Calculated properties

formula; symmetry; system; measured; method; remark; bulk modulus [GPa]
tetragonal MgGa2Zn2; I4/mmm; -; -; GGA-PBEsol; -; 67
NaGeP; P3m1; -; -; GGA-PBEsol; -; 42
alpha-B; R-3m; under an applied pressure of 5 GPa; B (phase not stated) at ambient pressure: bulk modulus 178 GPa (isothermal); r2SCAN meta-GGA; -; 234
fergusonite LuTaO4; C2/c; -; -; r2SCAN meta-GGA; -; 173
tetragonal YPdMgGe2; I-4m2; -; -; HSE06 hybrid DFT; -; 95
tetragonal AlRh2Si; P4/mmm; -; -; GGA-PBEsol; -; 218
tetragonal NaLiAl2Te4; I-4; -; -; GGA-PBEsol; -; 26
tetragonal ScAg2Si2; I4/mmm; -; -; HSE06 hybrid DFT; -; 107
Cu2AgAl3S6; C2; -; -; GGA-PBEsol; -; 86
HfSnGe2O8; P2/m; -; -; PET-OMat-S (machine-learned potential); -; 195
TaSe2F; Imma; -; -; SevenNet-0 (machine-learned potential); -; 62
tetragonal SrAgO2; P4/mmm; -; -; optPBE-vdW; -; 94
HfNb2Mo3; Cmmm; -; -; GGA-PBEsol; -; 207
orthorhombic Sc3HfAl2Rh6; Immm; -; -; r2SCAN meta-GGA; -; 175
trigonal LaGaSi2; P-3m1; -; -; HSE06 hybrid DFT; -; 77
Ru2Pd4NiPtGe4; I-42m; -; -; GGA-PBEsol; -; 180
monoclinic Au2In2SeS3; Cm; -; -; GGA-PBEsol; -; 23
orthorhombic WMoRhAg; Pmmm; -; -; MACE-MPA-0 (machine-learned potential); -; 246
monoclinic SrBaO4; C2/m; -; -; GGA-PBEsol; -; 80
tetragonal Na2CuAsS4; I-42m; -; -; MACE-MPA-0 (machine-learned potential); doubtful: the cell is unstable against strain in DFT; 35
monoclinic Na4GaCl5; C2/m; -; -; PET-MAD-S 1.6 (machine-learned potential); -; 25
cubic MgZrNi4; F-43m; -; -; HSE06 hybrid DFT; -; 162
tetragonal LaTiSiGe2; I-4m2; -; -; GGA-PBEsol; -; 92
monoclinic Mg4VSbAs6; Cm; -; -; GGA-PBEsol; -; 49
orthorhombic AgInSn; Pmc21; -; -; GGA-PBEsol; -; 66
orthorhombic Hf6Te3Se; Amm2; -; -; rVV10; -; 52
cubic Sc4NiPt3Sb4; P-43m; -; -; PET-OMAD-S (machine-learned potential); -; 115
ZrRhPdPt; Pmmm; -; -; HSE06 hybrid DFT; -; 221
tetragonal BaInAu2Zn; I-4m2; -; -; GGA-PBEsol; -; 66
tetragonal Mg2SiSn; I4/mmm; -; -; GGA-PBEsol; -; 57
trigonal K6OTe2; P-3m1; -; -; GGA-PBEsol; -; 18
HfZr5Rh4Cu2; I4mm; -; -; PET-MAD-S 1.6 (machine-learned potential); -; 130